{"formula": "alpha-Al2O3", "case": "C incorporated on the O sublattice complexed with the H interstitial (C(O)–H(i)), net spin moment: 1 μB for charge +2, 0 μB for charge +1, metastable defect configuration for charge +2", "xc": "DD-r2SCAN", "remark": "one charge is never the lowest (negative U); such barriers missed their lab check, and real ones can be far lower", "ΔEb for hole capture, q = +1 (classical, from potential energy curves along the configuration coordinate) [eV]": 0.29, "nonradiative hole capture barrier in the Marcus approximation, charge state +1 before capture [eV]": 0.13}
{"formula": "monoclinic ZrO2", "sg": "P21/c", "case": "Mg on Zr's site, net spin 2 μB at charge +2 and 1 μB at charge +1", "xc": "DD-r2SCAN", "remark": "the same atoms are lower as another defect; the host also self-traps holes; from an extrapolated curve; such barriers missed their lab check, and real ones can be far lower", "ΔEb for hole capture, q = +1 (classical, from potential energy curves along the configuration coordinate) [eV]": 0.06, "nonradiative hole capture barrier in the Marcus approximation, charge state +1 before capture [eV]": 0.07}
{"formula": "zinc-blende ZnSe", "sg": "F-43m", "case": "Sn on Zn's site, net spin 1 μB at charge +1 and 0 μB at charge 0", "xc": "HSE06", "remark": "such barriers missed their lab check, and real ones can be far lower", "classical electron-capture energy barrier from the crossing of the configuration-coordinate curves, initial charge +1 [eV]": 0.16, "Marcus electron-capture barrier, q = +1 [eV]": 0.16, "ΔEb for hole capture, q = 0 (classical, from potential energy curves along the configuration coordinate) [eV]": 0.97, "nonradiative hole capture barrier in the Marcus approximation, charge state 0 before capture [eV]": 0.70}
{"formula": "tetragonal O3SrTi", "sg": "I4/mcm, no. 140", "case": "Ti-site vacancy (VTi), net spin moment: 0 μB for charge -2, 1 μB for charge -3, metastable defect configuration for charge -2", "xc": "DD-r2SCAN", "remark": "one charge is never the lowest (negative U); one vibration describes it poorly; depends on the cell's size; may include a distortion of the host itself; from an extrapolated curve; such barriers missed their lab check, and real ones can be far lower", "classical electron-capture energy barrier from the crossing of the configuration-coordinate curves, initial charge -2 [eV]": 0.28, "Marcus electron-capture barrier, q = -2 [eV]": 0.19, "ΔEb for hole capture, q = -3 (classical, from potential energy curves along the configuration coordinate) [eV]": 0.38, "nonradiative hole capture barrier in the Marcus approximation, charge state -3 before capture [eV]": 0.39}